compound, case, functional, remark, "kinetic isotope effect on the reverse rate, hydrogen over deuterium (at 125 °C)", "kinetic isotope effect on the reverse rate, hydrogen over deuterium (at 400 °C)"
an O vacancy near the interface of amorphous SiO2 on amorphous InGaZnO4 (model 2), "6.6 Å into the amorphous InGaZnO4 from interface 1, total charge +1, reaction: H in the O vacancy → the vacancy + H on a nearby anion", r2SCAN + harmonic transition-state theory, one path at one site in one model; the products have a lower arrangement; only H's modes are counted; no tunnelling; not checked against measurements, 5.3, 2.8
V_O near the Al2SiO5/GaN(0001) interface, "0.8 Å into the amorphous Al2SiO5 from interface 1, the Ga face, (0001), of GaN against Al2SiO5, total charge +1, reaction: H in the O vacancy → the vacancy + H on a nearby anion", r2SCAN + harmonic transition-state theory, one path at one site in one model; the products have a lower arrangement; only H's modes are counted; no tunnelling; not checked against measurements, 3.2, 2.0
a Si dangling bond (backed by three Si) near the interface of Si2N2O on Si(001), "1.0 Å into the Si from interface 2, total charge +1, reaction: Si-H + H in a bond of the channel → bare Si + H2", r2SCAN + harmonic transition-state theory, one path at one site in one model; the H2 is bound to the site; only H's modes are counted; no tunnelling; the same calculation in HSE06 missed its lab check, 2.4, 2.0
regular O atom near the interface of amorphous Al2O3 on ZnO(11-20), "0.8 Å into the amorphous Al2O3 from interface 2, total charge +1, reaction: O-H → H on another O, sought towards the channel's middle", r2SCAN + harmonic transition-state theory, one path at one site in one model; the products have a lower arrangement; only H's modes are counted; no tunnelling; not checked against measurements, 3.7, 2.3
a Si dangling bond (backed by two Ge and one O) near the interface of HfO2/SiO2 on Si0.75Ge0.25(001) strained to Si, "0.4 Å into the Si0.75Ge0.25 from interface 4, the lower (001) face of Si0.75Ge0.25 against SiO2, total charge 0, reaction: Si-H + NH3 → Si-NH2 + H2", r2SCAN + harmonic transition-state theory, one path at one site in one model; the products have a lower arrangement; only H's modes are counted; no tunnelling; not checked against measurements, 2.2, 2.1
As_2O≡Ga• near Al2O3 on cation-terminated In0.5Ga0.5As(001), "0.5 Å into the In0.5Ga0.5As from interface 2, the lower cation-terminated (001) face of In0.5Ga0.5As against Al2O3, total charge 0, reaction: Ga-H + H2O → Ga-OH + H2", r2SCAN + harmonic transition-state theory, "one path at one site in one model; an end point may not be fully relaxed; more than one step, with one saddle converged; the path dips below its end; the products have a lower arrangement; only H's modes are counted, with one too many at the saddle; no tunnelling; not checked against measurements", 0.8, 1.0
defect-free O site near the all-amorphous interface of HfO2 on InGaZn4O7, "6.7 Å into the amorphous InGaZn4O7 from interface 1, total charge +1, reaction: O-H → H on another O, sought towards the channel's middle", r2SCAN + harmonic transition-state theory, "one path at one site in one model; only H's modes are counted, with one too many at the saddle; no tunnelling; not checked against measurements", 2.1, 1.4
Si₃≡C• centre near the nitrided SiO2/4H-SiC interfaces on the polar faces, "0.9 Å into the 4H-SiC from interface 2, the C face, (000-1), of 4H-SiC against nitrided SiO2, total charge 0, reaction: C• + H2 → C-H + H", r2SCAN + harmonic transition-state theory, one path at one site in one model; only H's modes are counted; no tunnelling; the same calculation in HSE06 missed its lab check, 2.3, 1.8